compound & symmetry & case & functional & remark & result \\
\hline
Cs$_{2}$I$_{4}$InRb & P2/m & - & mBEEF & doubtful & direction-averaged hole mass m$_{h}$ (harmonic mean) 1.812 m_e \\
Mg2HgZn2Te5 & R3m & at 2 GPa & HSE06 & - & lowest ω$_{opt}$(Γ) (< 0 if imaginary) 17.46 1/cm \\
InGa2BSb3P & Cm & on the lattice of InGa2BAs3P & PBEsol & without LO-TO splitting & highest Γ-point phonon frequency 705 1/cm \\
AgCaInZn & F$\bar{4}$3m & - & LDA (VWN) & - & density of states N(E) averaged over approximately E$_{F}$ ± 0.2 eV 0.345 states/eV per atom; mean Fermi speed 8.759 10⁵ m/s \\